Computed values

When SrSc<sub>2</sub>S<sub>4</sub> (Cmcm, no. 63) is calculated with a calculation of effective masses (r2SCAN on HSE06's structure, without spin-orbit coupling), the mean hole mass is 1.04 mₑ, the density-of-states mass of the electrons is 0.69 mₑ, the electron mass in the lightest direction is 0.35 mₑ, the electron mass in the heaviest direction is 1.34 mₑ, the electrons' distance to the next band at their edge is 0.35 eV and the density-of-states mass of the holes is 1.28 mₑ.